Computed values

At the r2SCAN level, Fr3BiF6 (P21/c, No. 14) shows a 6s-projected electron count per Bi site in the occupied bands of 1.9, a Bi 6s-band center vs. VBM (occupied states) of -7.17 eV, a 6p-projected electron count per Bi site in the occupied bands of 1.0, a Bi 6p-band center vs. VBM (occupied states) of -3.70 eV, a 2p-projected electron count per F site in the occupied bands of 5.7 and a F 2p-band center vs. VBM (occupied states) of -2.47 eV.
According to r2SCAN+U, TlPbUBr6 (P-31c, No. 163) has a 6d-projected electron count per U site in the occupied bands of 1.7, a 5f-projected electron count per U site in the occupied bands of 3.2, a U 5f-band center vs. VBM (occupied states) of -0.13 eV, a 4p-projected electron count per Br site in the occupied bands of 5.4 and a Br 4p-band center vs. VBM (occupied states) of -3.33 eV.
According to r2SCAN, Y6In5Sn (Immm, No. 71) has a 5s-projected electron count per Sn site in the occupied bands of 1.4, an occupied Sn 5s band centre relative to E_F of -7.89 eV, a 5p-projected electron count per Sn site in the occupied bands of 2.9 and an occupied Sn 5p band centre relative to E_F of -2.67 eV.
At the r2SCAN level, TlAcTeO6 (P-31c, No. 163) shows a 6s-projected electron count per Tl site in the occupied bands of 0.7, a Tl 6s-band center vs. VBM (occupied states) of -5.21 eV, a 6p-projected electron count per Tl site in the occupied bands of 0.7, a Tl 6p-band center vs. VBM (occupied states) of -2.81 eV, a 6d-projected electron count per Ac site in the occupied bands of 0.9 and an Ac 6d-band center vs. VBM (occupied states) of -2.67 eV.
At the r2SCAN level, La2PtAl6 (P-3m1, No. 164) shows a 5d-projected electron count per La site in the occupied bands of 2.5, an occupied La 5d band centre relative to E_F of -2.31 eV, a 4f-projected electron count per La site in the occupied bands of 0.2, an occupied La 4f band centre relative to E_F of -1.38 eV, a 5d-projected electron count per Pt site in the occupied bands of 9.0 and an occupied Pt 5d band centre relative to E_F of -4.03 eV.
According to r2SCAN+rVV10, C4H12AlLi (P21/c, No. 14) has a 3p-projected electron count per Al site in the occupied bands of 1.4, a 2p-projected electron count per C site in the occupied bands of 3.8, a C 2p-band center vs. VBM (occupied states) of -2.84 eV, a 1s-projected electron count per H site in the occupied bands of 0.8 and a H 1s-band center vs. VBM (occupied states) of -5.82 eV.
According to r2SCAN, YRhGaAl4 (P4/mmm) has a 4d-projected electron count per Y site in the occupied bands of 2.6, an occupied Y 4d band centre relative to E_F of -2.68 eV, a 4d-projected electron count per Rh site in the occupied bands of 8.5, an occupied Rh 4d band centre relative to E_F of -3.69 eV, a 4s-projected electron count per Ga site in the occupied bands of 1.0 and an occupied Ga 4s band centre relative to E_F of -6.60 eV.
According to r2SCAN, SrEuTcH6 (F-43m, No. 216) has a 1s-projected electron count per H site in the occupied bands of 1.2 and a H 1s-band center vs. VBM (occupied states) of -3.85 eV.
According to r2SCAN, BaMgSbF7 (P21/c, No. 14) has a 5p-projected electron count per Ba site in the occupied bands of 6.0, a Ba 5p-band center vs. VBM (occupied states) of -10.07 eV, a 5s-projected electron count per Sb site in the occupied bands of 1.7, a Sb 5s-band center vs. VBM (occupied states) of -5.09 eV, a 5p-projected electron count per Sb site in the occupied bands of 1.1 and a Sb 5p-band center vs. VBM (occupied states) of -4.27 eV.
According to r2SCAN+rVV10, LaI4 (P-1, No. 2) has a 5d-projected electron count per La site in the occupied bands of 1.8, a 4f-projected electron count per La site in the occupied bands of 0.2, a La 4f-band center vs. VBM (occupied states) of -0.94 eV, a 5p-projected electron count per I site in the occupied bands of 5.2 and an I 5p-band center vs. VBM (occupied states) of -1.50 eV.
According to r2SCAN, MgMn2Pd5 (I4/mmm, No. 139) has a 3d-projected electron count per Mn site in the occupied bands of 5.4, an occupied Mn 3d band centre relative to E_F of -3.47 eV, a 4d-projected electron count per Pd site in the occupied bands of 9.5 and an occupied Pd 4d band centre relative to E_F of -2.97 eV.
At the r2SCAN level, Na2P2S6 (P21/m, No. 11) shows a 3p-projected electron count per P site in the occupied bands of 2.8, a 3p-projected electron count per S site in the occupied bands of 4.6 and a S 3p-band center vs. VBM (occupied states) of -2.14 eV.
At the r2SCAN level, Y4Pd3Al16 (P4/mmm, No. 123) shows a 4d-projected electron count per Y site in the occupied bands of 2.5, an occupied Y 4d band centre relative to E_F of -2.73 eV, a 4d-projected electron count per Pd site in the occupied bands of 9.3, an occupied Pd 4d band centre relative to E_F of -4.80 eV, a 3p-projected electron count per Al site in the occupied bands of 2.1 and an occupied Al 3p band centre relative to E_F of -3.58 eV.
At the r2SCAN level, Y7Ni2S2 (Imm2) shows a 4d-projected electron count per Y site in the occupied bands of 2.1, an occupied Y 4d band centre relative to E_F of -1.77 eV, a 3d-projected electron count per Ni site in the occupied bands of 8.8, an occupied Ni 3d band centre relative to E_F of -2.03 eV, a 3p-projected electron count per S site in the occupied bands of 4.7 and an occupied S 3p band centre relative to E_F of -4.91 eV.
At the r2SCAN level, Ca2LaAgF8 (I4/mmm, No. 139) shows a 2p-projected electron count per F site in the occupied bands of 5.7 and a F 2p-band center vs. VBM (occupied states) of -3.71 eV.
At the r2SCAN+rVV10 level, Cs3Rb2InI6 (C2/m, No. 12) shows a 5p-projected electron count per Cs site in the occupied bands of 6.0, a Cs 5p-band center vs. VBM (occupied states) of -7.82 eV, a 4p-projected electron count per Rb site in the occupied bands of 6.0, a Rb 4p-band center vs. VBM (occupied states) of -10.26 eV, a 5s-projected electron count per In site in the occupied bands of 2.0 and an In 5s-band center vs. VBM (occupied states) of -2.41 eV.